Simulation summary

Formula, Symmetry, System, Theory, Result
B1 TiC, -, "S dopant on a C site, 1 in 27", HSE06, density of states within about 0.4 eV of the Fermi level 0.129 states/eV per atom
CaAs2 (calcium arsenide), P21/m, -, PBEsol, formation energy -0.76 eV per atom
CdHg3Se2Te2, R3m, -, MACE-MPA-0 (machine-learned potential), lowest optical phonon at the zone centre (negative if imaginary) 21.11 cm⁻¹
PtAu3, P-6m2, "(11-20) surface, 7.0 Å film", HSE06, theoretical band gap 0.00 eV
Lu4S5O3, Cm, -, HSE06, theoretical band gap 3.38 eV
Ti2CO(110) surface, I41/amd, 4.5 Å film, SCAN+rVV10, work function 3.29 eV
La3PdAl3Si2 (lanthanum palladium aluminum silicide), P31m, "Cu dopant on a Si site, 1 in 12", PBEsol, density of states within about 0.4 eV of the Fermi level 0.507 states/eV per atom
SrNi2Ge (strontium nickel germanide), R-3m, "(11-20) surface plane, 8.2 Å film", HISS, density of states within about 0.2 eV of the Fermi level 0.535 states/eV per atom